Calculated properties

gallium(III) antimonide, Sb-site Sn, net charge -1 per defect, number density 1 x 10^20/cm^3, scattering by free charge carriers excluded; r2SCAN + T-matrix and Boltzmann transport (remark: this method missed its lab check on dopants that give free carriers); mode-averaged phonon scattering rate at 0.5 THz due solely to defect-induced mass disorder 3.6e-05 ns⁻¹; mode-averaged phonon scattering rate at 1 THz due solely to defect-induced mass disorder 0.00082 ns⁻¹; mode-averaged phonon scattering rate at 1.5 THz due solely to defect-induced mass disorder 0.012 ns⁻¹; mode-averaged phonon scattering rate at 2 THz due solely to defect-induced mass disorder 0.032 ns⁻¹; mode-averaged phonon scattering rate at 3 THz due solely to defect-induced mass disorder 0.0082 ns⁻¹
zinc telluride, Zn-site Sn, q = 0, Sn displaced into an interstitial–vacancy-like geometry, n_def = 1 × 10²⁰ cm⁻³; HSE06 (partly with r2SCAN force constants) + T-matrix and Boltzmann transport (remark: the same calculation in r2SCAN missed its lab check); mode-averaged phonon scattering rate at 0.5 THz due solely to defect-induced mass disorder 0.018 ns⁻¹; mode-averaged phonon scattering rate at 1 THz due solely to defect-induced mass disorder 0.71 ns⁻¹; mode-averaged phonon scattering rate at 1.5 THz due solely to defect-induced mass disorder 13 ns⁻¹; mode-averaged phonon scattering rate at 2 THz due solely to defect-induced mass disorder 8.4 ns⁻¹
rutile tin(IV) oxide (P4_2/mnm, #136), Sn-site Cu, q = -1, S = 2/2, without phonon–carrier scattering, n_def = 1×10²⁰ cm⁻³; r2SCAN + T-matrix and Boltzmann transport (remark: this method missed its lab check on dopants that give free carriers; leaves out scattering by the defect's spin or reorientation); mode-averaged phonon scattering rate at 1.5 THz due solely to defect-induced mass disorder 0.17 ns⁻¹; mode-averaged phonon scattering rate at 2 THz due solely to defect-induced mass disorder 0.57 ns⁻¹; mode-averaged phonon scattering rate at 3 THz due solely to defect-induced mass disorder 3.8 ns⁻¹; mode-averaged phonon scattering rate at 4 THz due solely to defect-induced mass disorder 20 ns⁻¹; mode-averaged phonon scattering rate at 6 THz due solely to defect-induced mass disorder 36 ns⁻¹; mode-averaged phonon scattering rate at 8 THz due solely to defect-induced mass disorder 30 ns⁻¹
4H-carborundum, C-site La, 4H phase, 1×10²⁰ cm⁻³ of off-center La_C(h) in the +3 charge state, without electron-phonon scattering; HSE06 (partly with r2SCAN force constants) + T-matrix and Boltzmann transport (remark: the same calculation in r2SCAN missed its lab check on dopants that give free carriers; from a small supercell, whose images affect the defect strongly); mode-averaged phonon scattering rate at 2 THz due solely to defect-induced mass disorder 2.0 ns⁻¹; mode-averaged phonon scattering rate at 3 THz due solely to defect-induced mass disorder 18 ns⁻¹; mode-averaged phonon scattering rate at 4 THz due solely to defect-induced mass disorder 170 ns⁻¹; mode-averaged phonon scattering rate at 6 THz due solely to defect-induced mass disorder 220 ns⁻¹; mode-averaged phonon scattering rate at 8 THz due solely to defect-induced mass disorder 73 ns⁻¹; mode-averaged phonon scattering rate at 12 THz due solely to defect-induced mass disorder 77 ns⁻¹
germanium, substitutional Cr atom, neutral defect with 2 unpaired electrons, concentration 1 × 10²⁰ cm⁻³; PBEsol (partly with r2SCAN force constants) + T-matrix and Boltzmann transport (remark: the same calculation in r2SCAN missed its lab check; leaves out scattering by the defect's spin or reorientation; from a small supercell, whose images affect the defect strongly; the host's gap nearly or wholly closes in this functional; sensitive to a small gap between the defect's levels); mode-averaged phonon scattering rate at 0.5 THz due solely to defect-induced mass disorder 0.0011 ns⁻¹; mode-averaged phonon scattering rate at 1 THz due solely to defect-induced mass disorder 0.020 ns⁻¹; mode-averaged phonon scattering rate at 1.5 THz due solely to defect-induced mass disorder 0.17 ns⁻¹; mode-averaged phonon scattering rate at 2 THz due solely to defect-induced mass disorder 1.3 ns⁻¹; mode-averaged phonon scattering rate at 3 THz due solely to defect-induced mass disorder 3.6 ns⁻¹; mode-averaged phonon scattering rate at 4 THz due solely to defect-induced mass disorder 0.77 ns⁻¹
ZnInGaO4 (R3m), Fe on In's site, ordered model, neutral, 5 unpaired electrons, 1e20 defects/cm³; HSE06 (partly with r2SCAN force constants) + T-matrix and Boltzmann transport (remark: the same calculation in r2SCAN missed its lab check; leaves out scattering by the defect's spin or reorientation; the real, disordered material conducts heat much less well); mode-averaged phonon scattering rate at 3 THz due solely to defect-induced mass disorder 11 ns⁻¹
aluminium nitride, Al-site Co, q = +1, S = 5/2, without phonon–carrier scattering, n_def = 1×10²⁰ cm⁻³; PBEsol (partly with r2SCAN force constants) + T-matrix and Boltzmann transport (remark: the same calculation in r2SCAN missed its lab check on dopants that give free carriers; leaves out scattering by the defect's spin or reorientation); mode-averaged phonon scattering rate at 2 THz due solely to defect-induced mass disorder 0.21 ns⁻¹; mode-averaged phonon scattering rate at 3 THz due solely to defect-induced mass disorder 1.3 ns⁻¹; mode-averaged phonon scattering rate at 4 THz due solely to defect-induced mass disorder 6.1 ns⁻¹; mode-averaged phonon scattering rate at 6 THz due solely to defect-induced mass disorder 88 ns⁻¹; mode-averaged phonon scattering rate at 8 THz due solely to defect-induced mass disorder 50 ns⁻¹; mode-averaged phonon scattering rate at 12 THz due solely to defect-induced mass disorder 40 ns⁻¹
β-gallium sesquioxide (C2/m, #12), Ga-site Pb, octahedral Ga site, +1 charge state, free-carrier scattering neglected, defect concentration 1×10²⁰ cm⁻³; HSE06 (partly with r2SCAN force constants) + T-matrix and Boltzmann transport (remark: the same calculation in r2SCAN missed its lab check on dopants that give free carriers); mode-averaged phonon scattering rate at 1.5 THz due solely to defect-induced mass disorder 2.7 ns⁻¹; mode-averaged phonon scattering rate at 2 THz due solely to defect-induced mass disorder 18 ns⁻¹; mode-averaged phonon scattering rate at 3 THz due solely to defect-induced mass disorder 110 ns⁻¹; mode-averaged phonon scattering rate at 4 THz due solely to defect-induced mass disorder 54 ns⁻¹; mode-averaged phonon scattering rate at 6 THz due solely to defect-induced mass disorder 29 ns⁻¹